When an O atom (of a hydroxyl; neighbours Ga at 1.89 Å (which has 4 O), Zn at 2.03 Å (4 O); H at 0.984 Å; 0.98 Å from the defect) at interstitial H (charge +1; as a hydroxyl; nearest metals Ga at 2.3 Å, Ga at 2.4 Å, Zn at 2.6 Å, Zn at 2.6 Å and Ga at 2.9 Å) in amorphous InGaZnO4 is calculated with LAK on r2SCAN geometries (remark: such values missed their lab check; a learned potential made the glass), the ¹⁷O quadrupolar coupling constant C_Q is 7.34 MHz and the asymmetry parameter η of the electric field gradient tensor is 0.48.
We ran HSE06 on r2SCAN geometries on an O atom (bonded to 2 In and 1 Ga; 2.31 Å from the defect) at an O vacancy (charge +2; the missing O was bonded to 2 In, 1 Ga and 1 Zn; nearest metals In at 2.2 Å, Ga at 2.3 Å, In at 2.3 Å, Zn at 2.9 Å and Zn at 3.4 Å) in a-InGaZnO (In:Ga:Zn = 2:1:3) (remark: such values missed their lab check; a learned potential made the glass; includes a lasting rearrangement of the glass) and found that its ¹⁷O quadrupolar coupling constant C_Q is 4.63 MHz.
When an O atom (bonded to 3 Ga and 1 Zn; 2.67 Å from the defect) at an O vacancy holding one H (charge -1; as H on metal; the missing O was bonded to 3 Ga; nearest metals Ga at 1.5 Å, Ga at 1.7 Å, Ga at 2.1 Å, Ga at 3.2 Å and Ga at 3.4 Å) in amorphous Ga-Zn oxide (Ga:Zn = 5:1) is calculated with LAK on r2SCAN geometries (remark: such values missed their lab check; a learned potential made the glass; metals trap two of the electrons, and in HSE06 such forms are almost never as stable as charge +1), the ¹⁷O quadrupolar coupling constant C_Q is 4.15 MHz.
When an O atom (bonded to 3 Ga at 1.82 to 2.01 Å) (the higher in coupling of 2 such) in glassy Ga2O3 (defect-free, quenched sample 4) is calculated with r2SCAN with semicore states (remark: such values missed their lab check; a learned potential made the glass), the ¹⁷O quadrupolar coupling constant C_Q is 6.31 MHz.
We ran HSE06 on r2SCAN geometries on an O atom (bonded to 2 In and 1 Ga; 2.84 Å from the defect) at interstitial H (charge -1; as H on metal; nearest metals Ga at 1.6 Å, In at 2.5 Å, In at 2.7 Å, Ga at 3.2 Å and Ga at 3.3 Å) in a-InGaZnO (In:Ga:Zn = 3:2:1) (remark: such values missed their lab check; a learned potential made the glass; usually not the lowest form at this charge; includes a lasting rearrangement of the glass) and found that its ¹⁷O quadrupolar coupling constant C_Q is 3.76 MHz.
We ran r²SCAN on an O atom (neighbours In at 2.11 Å (which has 5 O), In at 2.17 Å (5 O), In at 2.20 Å (5 O); 2.7 Å from the defect) at interstitial H (charge -1; as H on metal; nearest metals Zn at 1.7 Å, In at 2.0 Å, In at 2.8 Å, In at 3.0 Å and Zn at 3.1 Å) in amorphous In-Ga-Zn oxide (In:Ga:Zn = 5:1:6) (remark: such values missed their lab check; a learned potential made the glass; usually not the lowest form at this charge) and found that its ¹⁷O quadrupolar coupling constant C_Q is 3.28 MHz and its asymmetry parameter η of the electric field gradient tensor is 0.66.
When an O atom (bonded to 1 In, 2 Ga and 1 Zn; 2.89 Å from the defect) at an O vacancy (charge 0; the missing O was bonded to 1 Ga and 2 Zn; nearest metals Zn at 1.6 Å, Ga at 1.6 Å, Zn at 2.2 Å, Zn at 2.6 Å and Ga at 3.3 Å) in amorphous In-Ga-Zn oxide (In:Ga:Zn = 1:3:6) is calculated with HSE06 on r2SCAN geometries (remark: such values missed their lab check; a learned potential made the glass), the ¹⁷O quadrupolar coupling constant C_Q is 3.77 MHz.
When an O atom (bonded to 1 In and 2 Zn at 1.90 to 1.99 Å) in a-InGaZnO (In:Ga:Zn = 3:1:2) (defect-free, quenched sample 7) is calculated with LAK on r2SCAN geometries (remark: such values missed their lab check; a learned potential made the glass), the ¹⁷O quadrupolar coupling constant C_Q is 3.40 MHz.